DFT results

Within r2SCAN+rVV10, calcium yttrium telluride (CaY4Te5) [I4/m, no. 87] is found to have an elastic constant C11 of 137 GPa, an elastic constant C12 of 34.8 GPa, an elastic constant C13 of 15.9 GPa, an elastic constant C33 of 159 GPa, an elastic constant C44 of 14.1 GPa and an elastic constant C66 of 34.5 GPa. intermetallic Pd2Au [I4/mmm, no. 139] was studied in DFT-r2SCAN, where its elastic constant C11 equals 253 GPa, its elastic constant C12 equals 114 GPa, its elastic constant C13 equals 161 GPa, its elastic constant C33 equals 197 GPa, its elastic constant C44 equals 67.3 GPa and its elastic constant C66 equals 12.2 GPa. La4SbS3 [Pmmm, no. 47] was studied in r2SCAN+rVV10, where its elastic constant C44 equals 24.4 GPa, its elastic constant C55 equals 82.8 GPa and its elastic constant C66 equals 23.7 GPa. Within DFT-r2SCAN, Ca2InAlO5 [Cmc21] is found to have an elastic constant C11 of 252 GPa, an elastic constant C12 of 95.0 GPa, an elastic constant C13 of 31.3 GPa, an elastic constant C22 of 274 GPa, an elastic constant C23 of 110 GPa and an elastic constant C33 of 105 GPa.